Computed values

Crystal & Case & Theory & Remark & V_built-in (top-electrode minus bottom-electrode electron barrier, zero electric displacement) [V] \\
\hline
ferroelectric Pca2_1 Hf0.5Zr0.5O2(001) film sandwiched between Mo(110) electrodes under short-circuit conditions & 8 cation planes thick, ordered alloy, bcc Mo strained to fit the film, abrupt single-domain model, polarization counted from cubic fluorite, with 1 O added for each outermost cation at its top interface & LDA on r²SCAN+rVV10 geometries & not checked against measurements; such voltages were far off in lab checks, mostly with the wrong sign & 0.25 \\
ferroelectric Pca2_1 Hf0.5Zr0.5O2(111) film sandwiched between Ru(0001) electrodes under short-circuit conditions & 6 cation planes thick, ordered alloy, hcp Ru strained to fit the film, abrupt single-domain model, polarization counted from cubic fluorite, with 1/2 O added and 1/2 H added for each outermost cation at its top interface & TASK on r²SCAN+rVV10 geometries & not checked against measurements; such voltages were far off in lab checks, mostly with the wrong sign & 0.46 \\
a shorted capacitor of wurtzite Al0.67Sc0.33N (0001) between Ti-ended TiN(111) electrodes & 8 cation planes thick, ordered alloy with zigzag chains of the rarer cation, rock-salt TiN strained to fit the film, abrupt single-domain model, with 1/3 N removed for each outermost cation at its top interface & RPBE on r²SCAN+rVV10 geometries & not checked against measurements; the electrode is strained by up to 5.6%; such voltages were far off in lab checks, mostly with the wrong sign & -0.63 \\
ferroelectric Pca2_1 Hf0.5Zr0.5O2(001) film sandwiched between W(110) electrodes under short-circuit conditions & 8 cation planes thick, ordered alloy, bcc W strained to fit the film, abrupt single-domain model, polarization counted from cubic fluorite, with La in place of all the outermost cations and 1/2 O removed for each outermost cation at its top interface & RPBE on r²SCAN+rVV10 geometries & not checked against measurements; such voltages were far off in lab checks, mostly with the wrong sign & 0.22 \\